Calculated properties

Sc3InS6 in R3; phonons at Γ and the response to a field (r2SCAN+rVV10); static permittivity, as AMSET was given it: 20.2; polar phonon's effective energy: 43 meV